Simulation summary

Task: estimate the r²SCAN+rVV10 result for the monoclinic intermetallic Pd7PtIn2Al2(001) surface [Pm].
Answer: surface energy 1.57 J/m2

Q: What does r²SCAN give for triclinic lutetium hafnium oxide (Lu8Hf6O23) [P1]?
A: The density is 9.91 g/cm³, the energy above competing phases is 38 meV/atom and the cohesive energy is 7.50 eV/atom.